First-principles data

Crystal, Symmetry, Case, Method, Result
MgTiAuZn, "F-43m, #216", -, DFT-LDA, electronic density of states near the Fermi level (within about 0.2 eV) 0.522 states/eV per atom; average band velocity magnitude at EF 3.924 10⁵ m/s; polycrystalline shear modulus in the Voigt-Reuss-Hill approximation 54.50 GPa; Hill-averaged Young's modulus 143.5 GPa; elastic stiffness coefficient c11 161.0 GPa; elastic stiffness coefficient c12 114.9 GPa
MnFe2Si3, "Cmmm, #65", on the lattice of MnFe2Ge3, HSE03, electronic density of states near the Fermi level (within about 0.2 eV) 0.352 states/eV per atom; near-EF spin polarization 1.76 %; maximum site-projected spin moment 3.691 μB